First-principles data

* hydroxylated monoclinic-phase HfO2 (-111), OH site density 2.3 per nm² terminal plus 2.3 per nm² bridging, reaction O-H* + HfCl4 → O-HfCl3* + HCl (first ligand exchange), lateral cell area of 1.31 nm²: rev-vdW-DF2//r2SCAN+rVV10 (remark: not checked against measurements; other bonds change too) binding energy before reaction (negative if bound) -2.45 eV
* wurtzite aluminium nitride, W_Al center, M_tot = 0 μ_B at q = +3, M_tot = 1 μ_B at q = +2: HISS mass-weighted atomic displacement between the relaxed +3 and +2 charge states 1.50 amu^½ Å, peak atomic displacement for the +3/+2 charge-state pair 0.09 Å
* the reaction Al(CH3)2Cl* → Al(CH3)2* + Cl* on Al-terminated θ-CuAl2(001) precovered with 2.2 hfac per nm², 1.83 nm² cell, hfac: hexafluoroacetylacetonate: rev-vdW-DF2 (remark: this method missed its lab check on clean surfaces' barriers; the layer rearranges into a lower form than its reference; the layer has a lower arrangement that the search missed; the surface itself rearranges; counts from the reactant's rearranged layer; the top may be too high, as its layer is in a higher form than the reactant's; the search may have missed a lower arrangement of the layer) forward barrier E_a,fwd, referenced to the adsorbed reactant 0.54 eV
* the reaction Al(CH3CH(CH2)CH3)(EtCp)* → Al(EtCp)* + CH3CH(CH2)CH3* on Al-terminated Ni2Al3(10-11): harmonic transition-state theory on RPBE//rev-vdW-DF2 (remark: an adsorbate's ring lies on the surface, and has nearly left its metal) lg(k_fwd/s⁻¹) at 200 °C 6.6, lg(k_fwd/s⁻¹) at 300 °C 7.7, lg(k_fwd/s⁻¹) at 400 °C 8.4